Formula	Space group	Case	Theory	Remark	Net magnetic moment [μB/atom]
CoZrC	P-62m	-	r²SCAN	-	0.39
Fe5As	Cmmm	-	HSE	-	2.28
Ni6PdFe2	-	(001) film, with a thickness of about 7 Å, orientation given in the ordered crystal's own axes	GGA-PBEsol	-	1.13
CdPdCe	P-62m	-	HSE	-	0.37
D019 PtCo3	-	-	r²SCAN	-	1.51
Gd2CCl	R-3m	(11-20) surface, 7.3 Å film	HSE	-	3.75
PbMnTeO6	P312	-	LDA+U	not the ground state	0.33
ZnTi2Zr3	-	(110) film, thickness ≈ 9 Å, Hf substituted for the outermost Ti	r²SCAN	-	0.25
MoZrTi2Se8	C2/m	sheet, 2-layer	LDA	-	0.00
MoYO3	Pnma	-	GGA-PBEsol	not the ground state	0.15
Hf2MoNbO8	C222	-	HSE	-	0.25
CoPt2Cu	R-3m	(11-20) surface, 13.4 Å film	BEEF-vdW	-	0.60